Simulation summary

[hybrid DFT (HSE06)] C4H12F4O2Te2Pb2 in P-1, at 4.5 GPa: mean electron mass = 0.72 m_e
[DFT (r2SCAN)] ordered Mg0.4Zn0.6O in Imm2, -3% isotropic strain within the (001) plane: mean electron mass = 0.28 m_e
[HSE06+D3] C4H4Br2 in P-1, constrained to the C4H4I2 lattice: mean electron mass = 1.77 m_e
[HSE06+D3] C10H6O2 in P-1: mean electron mass = 2.30 m_e
[r²SCAN+D3(BJ)] Al2GaTe3 in C2/m (remark: doubtful): mean electron mass = 0.45 m_e
[TM] 9R-BaSiO3, ε_biax = +1.5% in the (0001) plane, all other strains zero: mean electron mass = 0.40 m_e
[r²SCAN+D3(BJ)] C7H5Br2NO2 in P-1, -3% uniaxial strain parallel to [001] (remark: doubtful): mean electron mass = 6.13 m_e
[AM05] MgZn5S6 in C222, -2% uniaxial strain along [001]: mean electron mass = 0.18 m_e